DFT (PBEsol) gives Sc2Co3Ir (R-3m) a calculated E_gap of 0.0 eV.
HISS predicts that CaNi3ZnAl (P2/m) (-1% uniaxial strain along [100]) has a calculated E_gap of 0.0 eV.
hybrid DFT (HSE06) predicts that ordered Ga0.4Al0.6As (Imm2) has a calculated E_gap of 2.1 eV.
MACE-MPA-0 (machine-learned potential) gives Mg2La3ScZr2O2 (Fmmm) (remark: doubtful: the cell and its end members may not have kept one structure) an alloy formation enthalpy from the P4/mmm parent compounds MgSc2ZrO and MgLa2ZrO of 25.17 meV atom⁻¹.
DFT (PBEsol) gives Si2Te5 (C2/m) (remark: doubtful: it relaxed to a cell whose proportions differ from the given one's by over 8%) a mean atomic volume of 30 Å^3/atom.
PET-OMat-S (machine-learned potential) predicts that BaSrSnGe (Amm2) has an incompressibility of 30 GPa.
DFT-LDA predicts that CsKLi2Te2 (P-3m1) has a mean atomic volume of 30 Å^3/atom.
rMS-RPBEl predicts that PtAg2 (I4/mmm) (remark: doubtful: it includes the strain energy of another functional's geometry) has a formation energy from the elements of 0.0 eV atom⁻¹.